With RPBE//rev-vdW-DF2, we obtain for H abstraction from H2O2* to give OOH* and H* on Mo(110) bearing 1.7 PhEt per nm² (1.75 nm² cell, PhEt: ethylbenzene) (remark: the search may have missed a lower arrangement of the layer; only an estimate, as no saddle converged; a reactant or product has no intact minimum) a transition-state level on the energy profile, with the gas-phase reactant as zero of 0.18 eV.

Calculations on the reaction Ru(chd)(CO)3* → Ru(chd)(CO)2* + CO* on Ru(0001) precovered with 7.5 CO per nm² (1.59 nm² cell, chd: 1,3-cyclohexadiene) with RPBE//rev-vdW-DF2 yield a transition-state level on the energy profile, with the gas-phase reactant as zero of 0.87 eV and a coverage-induced shift of the transition-state energy from its clean-surface value, both relative to the gas phase of 1.92 eV.

With rev-vdW-DF2, we obtain for the reaction Rh(EtCp)(chd)* → Rh(EtCp)* + chd* on Rh(211) precovered with 11.2 H per nm² (1.78 nm² cell, chd: 1,3-cyclohexadiene) (remark: this method missed its lab check on clean surfaces' barriers) a transition-state level on the energy profile, with the gas-phase reactant as zero of -2.76 eV and a coverage-induced shift of the transition-state energy from its clean-surface value, both relative to the gas phase of 0.73 eV.

Calculations on the reaction Ir(acac)3* → Ir(CH3C(O)CC(CH3)O)(acac)2* + H* on Ir(211) precovered with 1.1 acac per nm² (1.82 nm² cell, acac: acetylacetonate) with RPBE//rev-vdW-DF2 (remark: any barrier to entering the layer is left out) yield a transition-state level on the energy profile, with the gas-phase reactant as zero of 1.95 eV.